Computed values

With GGA-PBE, we obtain for the ordered Hf0.5Ti0.5Si2(010) surface (Amm2) (d_slab = 7.2 Å) a work function of 4.52 eV.

Calculations on the Bi2Ca(001) surface (Cmcm) (d_slab = 4.5 Å) with r²SCAN yield a work function of 3.99 eV.